| compound | case | functional | remark | result |
|---|---|---|---|---|
| β-Si3N4(0001) surface with 6.0 NH2/nm² and 6.0 NH/nm² | reaction N-H* + LaCp3 → N-La(C5H5)2* + CpH (first ligand exchange), lateral cell size 1.50 nm² | r2SCAN+rVV10 | - | pre-reaction HOMO level of the slab relative to E_vac -4.24 eV; lowest unoccupied energy level of the starting slab with respect to vacuum -0.54 eV; top of the slab's occupied states referenced to vacuum after the step once any gaseous product has left -5.07 eV; post-reaction slab LUMO (vs. vacuum, any volatile product removed) -1.46 eV |
| α-cristobalite SiO2(101) slab with 4.9 single Si–OH groups per square nanometer of surface | reaction O-H* + SiCl4 + NMe3 → O-SiCl3* + NMe3·HCl (first ligand exchange), lateral cell size 1.63 nm² | r2SCAN+rVV10 | - | pre-reaction HOMO level of the slab relative to E_vac -8.31 eV; lowest unoccupied energy level of the starting slab with respect to vacuum -1.59 eV; top of the slab's occupied states referenced to vacuum after the step once any gaseous product has left -8.08 eV; post-reaction slab LUMO (vs. vacuum, any volatile product removed) -1.61 eV |
| bare m-HfO2(-111) | reaction MeOH → OMe* + H* (dissociative adsorption), lateral cell size 1.31 nm² | r2SCAN+rVV10 | - | pre-reaction HOMO level of the slab relative to E_vac -6.86 eV; lowest unoccupied energy level of the starting slab with respect to vacuum -2.34 eV; transition-state shift in the cell's outward dipole with respect to the surface before the reaction step 0.15 e Å |
| hydroxylated α-Al2O3(0001), with 15.3 bridging OH per nm² | reaction O-H* + Sn(OMe)4 → O-Sn(OMe)3* + MeOH (first ligand exchange), lateral cell size 1.37 nm² | r2SCAN+rVV10 | - | pre-reaction HOMO level of the slab relative to E_vac -5.57 eV; lowest unoccupied energy level of the starting slab with respect to vacuum -0.60 eV; transition-state shift in the cell's outward dipole with respect to the surface before the reaction step -0.20 e Å |
| hydrogen-terminated germanium (110) with one Ge-H bond per top-layer atom | etch step (*Ge)(*GeH)2GeCl + Cl2(g) → (*Ge)(*GeH)GeCl2 + *GeHCl (Cl2 breaking the Ge-Ge chain bond), 1.36 nm² slab model | r2SCAN+rVV10 | its k-points omit Γ, so the gap may be too wide | E_HOMO (slab, before reaction, vs. vacuum) -5.20 eV; pre-reaction lowest unoccupied energy level of the slab with respect to vacuum -3.08 eV |
| hydrogen-terminated silicon (111) with one Si-H bond per top-layer atom | etch step (*Si)2SiBr2 → the surface without it + SiBr2(g) (SiBr2 leaving; once the site has reacted with 1 HBr), 1.15 nm² slab model | r2SCAN+rVV10 | its k-points omit Γ, so the gap may be too wide | E_HOMO (slab, before reaction, vs. vacuum) -5.39 eV; pre-reaction lowest unoccupied energy level of the slab with respect to vacuum -3.91 eV; top of the slab's occupied states relative to vacuum at the end of the step, with any evolved gas removed -5.02 eV; E_LUMO of the reacted slab (E_vac = 0, any gas product removed) -4.26 eV |
| H-covered 4H-SiC(11-20) | neutral As atom on Si's site, 1.07 nm² cell | r2SCAN+rVV10 | its k-points omit Γ, so the gap may be too wide | highest occupied level of the slab (with As in the third atomic layer, relative to vacuum) -2.14 eV; lowest unoccupied level of the slab (with As in the third atomic layer, relative to vacuum) -2.04 eV; highest occupied level of the slab (with As in the fourth atomic layer, relative to vacuum) -2.19 eV; lowest unoccupied level of the slab (with As in the fourth atomic layer, relative to vacuum) -2.09 eV |
| Si0.5Ge0.5(100)-(2×1), with one H on each dimer atom | etch step (*Si)GeH3 → *SiH + GeH2(g) (GeH2 leaving; once the site has reacted with 2 H2), at the Ge that starts bonded to H at 1.53, H at 1.53, H at 1.54 and Si at 2.40 Å, whose 1.53 Å bond breaks, whose 2.40 Å bond breaks, 1.22 nm² cell | r2SCAN+rVV10 | its k-points omit Γ, so the gap may be too wide; one random arrangement of the alloy | E_HOMO (slab, before reaction, vs. vacuum) -5.11 eV; pre-reaction lowest unoccupied energy level of the slab with respect to vacuum -3.30 eV |
| GaN(10-10) terminated by Ga–NH2 and N–H groups (one per surface Ga and N, respectively) | reaction N-GaMe2* + NH3 + NH3 → N-GaMe(NH2)* + CH4 + NH3 (co-reactant's ligand exchange; following N-H* + GaMe3 → N-GaMe2* + CH4; the grafted Ga is bonded to one N and one NH2 of the surface), lateral cell size 0.99 nm² | r2SCAN+rVV10 | - | top of the slab's occupied states referenced to vacuum after the step once any gaseous product has left -5.04 eV; post-reaction slab LUMO (vs. vacuum, any volatile product removed) -2.54 eV; μ_after − μ_before for the surface in this step (per cell, outward component, without any gaseous product) 0.07 e Å |
| fluorinated β-Ga2O3(010) slab with a terminal F density of 2.9 nm⁻² and a bridging F density of 8.7 nm⁻² | etch step *GaF2 + *O + HF(g) + H2O(g) → *GaF2-F + *O-H + H2O(g) (HF splitting its H-F bond over GaF2 and O, with H2O as the proton's relay), at a site with one Ga that starts bonded to F at 1.75, F at 1.99, O at 1.87, O at 1.87 and O at 2.05 Å, 1.37 nm² cell | r2SCAN+rVV10 | the surface is metastable, as it has a lower form | top of the slab's occupied states relative to vacuum at the end of the step, with any evolved gas removed -8.98 eV; E_LUMO of the reacted slab (E_vac = 0, any gas product removed) -5.75 eV; outward dipole difference per cell, μ_final − μ_initial, between the surfaces after and before the step, with any gaseous product desorbed -0.05 e Å |
| amorphous Ta2O5 surface with a coverage of 4.7 OH/nm² | etch step HF(g) → F (on 1 Ta) + H (on 1 OH) (HF splitting its H-F bond, starting over Ta and O), 1.27 nm² slab model | r2SCAN+rVV10 | one patch of a glass that a learned potential made; the surface is metastable, as it has a lower form | E_HOMO (slab, before reaction, vs. vacuum) -6.64 eV; pre-reaction lowest unoccupied energy level of the slab with respect to vacuum -2.91 eV; difference in outward supercell dipole between the transition state and the starting surface (TS minus surface) 0.06 e Å |
| bare wurtzite ZnO(10-10) | etch step F2(g) → 2 F (each on 2 Zn) (F2 breaking its F-F bond), 1.34 nm² cell | r2SCAN+rVV10 | - | E_HOMO (slab, before reaction, vs. vacuum) -5.91 eV; pre-reaction lowest unoccupied energy level of the slab with respect to vacuum -4.68 eV; change in the slab's outward dipole per simulation cell from the unreacted surface to the products before desorption -0.67 e Å |